First-principles data

| Formula | Symmetry | Case | Theory | avg. NN distance rNN [Å] | Average Ga-site bond length (6 nearest neighbors) [Å] |
|---|---|---|---|---|---|
| Zn₃GaPAs₂ | P-6m2 | keeping the Zn₃InPAs₂ lattice | r2SCAN | 2.489 | 2.915 |